Simulation summary

Compound	Space group	Case	Method	Result
HgB2C8N8	P-3m1	at 1 GPa	HSE06+BSE	lowest direct exciton binding energy 1.823 eV; n at 589 nm including e–h interaction 1.661
CoSbTe	Pmn21	-	HSE06	calculated bandgap 0.00 eV
Al2Ti2O7	C2/c	-	TM	conduction-band effective mass 2.39 mₑ
Cs2KVF7	P4/mbm	-	PBE+U	E_form -3.11 eV/atom